crystal	space group	theory	single-crystal elastic constant C13 [GPa]	single-crystal elastic constant C33 [GPa]	single-crystal elastic constant C44 [GPa]	largest local spin magnetic moment μ_spin [Bohr magnetons]	magnetocrystalline anisotropy K per atom (K > 0 for an easy axis) [meV atom⁻¹]	MAE per unit volume (positive for easy-axis anisotropy) [MJ/m³]
Sc2MnFeIr2Al2	P-4m2	rVV10	106.2	203.2	94.17	3.043	0.046	0.488